DFT results

When Yb₃OSF₅ in Pm is calculated with r²SCAN, the volume is 13.4 Å³/atom.